Q: What does ωB97M(2)//PBE0-D3(BJ) give for the gas-phase reaction Pt(CH3)2(cod) → Pt(cyclo[CH2CH2CHCHCH2CHCHCH])(CH3) + CH4 (cod: 1,5-cyclooctadiene) (remark: not checked against measurements)?
A: The molar enthalpy of reaction at 298 K is 111.9 kJ/mol.

Q: What does ωB97M-V//ωB97X-D3(BJ) give for electron-impact ion-pair formation from gas-phase IrCl₂Br₂ giving IrCl₂Br⁺ and Br⁻ (remark: not checked against measurements; a ground state's spin is unsure)?
A: The reaction threshold energy from thermochemistry at 0 K is 7.95 eV.

Task: estimate the ωB97M-V//ωB97X-D3(BJ) result for gaseous MnH(CO)4 (name: tetracarbonylhydridomanganese).
Answer: Mn 3d component of the MO hosting the attached electron after geometry relaxation of the anion 43 %, C 2p component of the MO hosting the attached electron after geometry relaxation of the anion 31 %, O 2p component of the MO hosting the attached electron after geometry relaxation of the anion 14 %, C 2s component of the MO hosting the attached electron after geometry relaxation of the anion 4 %, fraction of the relaxed anion's excess-electron orbital outside the occupied free-atom shells 5 % and r_rms (added-electron orbital, anion at its optimized geometry) 1.8 Å

Task: estimate the RPBE result for Si at the (11-24)[1-100] symmetric tilt grain boundary of hcp Ru (solute coverage of one atom per 0.65 nm²) (remark: the same calculation in r2SCAN missed its lab check).
Answer: solute segregation energy to the lowest-energy site from a substitutional site in bulk Ru (negative if bound) -1.13 eV

Q: What does HSE06 ΔSCF on r2SCAN geometries give for a metal with a share of the trapped electrons at an O vacancy (charge 0) in low-density amorphous InGaZnO₄ (5.53 g/cm³) (remark: not checked against measurements; a learned potential made the glass; some sites may ionize in a larger cell)?
A: The Zn 2p binding energy minus its mean value in the defect-free film (averaged over 11 Zn sites) is 0.06 eV, the min. ΔBE(Zn 2p) (11 Zn sites, vs. mean Zn BE of the defect-free film) is -0.46 eV, the maximum ΔEB(Zn 2p) over 11 Zn-occupied sites, referenced to the mean for Zn in the defect-free film is 0.52 eV, the 1σ spread of the Zn 2p core-level binding-energy shift over 11 sites where that atom is Zn is 0.31 eV, the mean Zn 2p core-level binding-energy shift over the 5 sites bonded to 2 O (relative to the Zn mean in the defect-free film) is 0.32 eV and the mean Zn 2p core-level binding-energy shift over the 6 sites bonded to 3 O (relative to the Zn mean in the defect-free film) is -0.15 eV.

Task: estimate the rev-vdW-DF2 result for the reaction WOCl2* → WCl2* + O* on W(110) (remark: this method puts whole depositions too far uphill).
Answer: reaction energy with each species adsorbed separately -0.92 eV

Task: estimate the PBEsol ΔSCF on r2SCAN+rVV10 geometries result for an O atom (in C2H6GaO; bonded to H and Ga; accepting an H bond from O) of the adsorbed product of the step O-GaEt2* + H2O → O-GaEt(OH)* + C2H6 (earlier: GaEt3 binds at O-H and loses Et as C2H6) on α-cristobalite SiO₂(101) with 4.9 Q³ silanols/nm² (at a coverage of 0.61/nm²) (remark: its lab check passed, but had no case like this; the product may have lower forms).
Answer: EB(O 1s) (adsorbate-free surface E_vac = 0, calibrated to one experimental line) 537.68 eV and ΔBE(O 1s) vs. the substrate peak -0.26 eV

Q: What does r2SCAN give for Bi on Ga's site in β-Ga2O3 in C2/m (in its lowest form at each charge) (remark: not checked against measurements)?
A: The relaxation volume in charge state +2 with the Fermi level at the valence band maximum is 10.7 Å3, the trace of the relaxation volume tensor for q = +2, EF at the CBM is 25.2 Å3, the biaxial strain coefficient of the formation energy ((001) plane, tensile strain positive) in charge state +2, Fermi energy at the valence-band maximum is -159 meV/% and the slope of defect formation energy vs. tensile strain, uniaxial stress along [100], charge +2, Fermi level at the valence band edge is -11 meV/%.